DFT results

With HSE06, we obtain for HfGe2O6 [C2/c] a theoretical energy gap of 5.92 eV.
With HSE06, we obtain for PdAlF6 [P-1] a theoretical energy gap of 2.92 eV.
Calculations on Co2ZnGa4Ge [P42/m] with rev-vdW-DF2 yield a theoretical energy gap of 0.00 eV.
With HSE06, we obtain for Ca2Sc2O5 [Pnma] a theoretical energy gap of 5.34 eV.